At the r²SCAN ΔSCF on r²SCAN+rVV10 geometries level, a surface O atom (bonded to 2 H and Hf; donating an H bond to O; 0.1 Å above the adsorbate-free surface's top heavy atom) beside intact adsorbed ZrCl4 on HfO<sub>2</sub>(-111) (monoclinic, hydroxylated, 2.3 terminal OH nm⁻² + 2.3 bridging OH nm⁻²) (surface coverage 0.76 nm⁻²) (remark: its lab check passed, but had no case like this; at best metastable, as a reacted form is lower; a bond of the surface opens) shows an O 1s binding energy (referenced to the vacuum level of the adsorbate-free surface, calibrated to one measured line) of 538.86 eV, an oxygen 1s core-electron binding energy shift (ΔCEBE) from the same level in the substrate of 3.65 eV, a ΔBE_initial(O 1s) vs. substrate peak of 1.79 eV and a relaxation contribution to the O 1s chemical shift with respect to the substrate peak of 1.86 eV.
According to LAK on r²SCAN geometries, an O atom (bonded to 3 In; 3.34 Å from the defect) at an O vacancy (charge 0; the missing O was bonded to 1 In, 1 Ga and 1 Zn; nearest metals Ga at 1.7 Å, Zn at 1.8 Å, In at 2.4 Å, Zn at 3.2 Å and In at 3.4 Å) in non-crystalline InGaZnO<sub>4</sub> (remark: such values missed their lab check; a learned potential made the glass) has a nuclear quadrupole coupling constant C_Q of ¹⁷O of 4.52 MHz.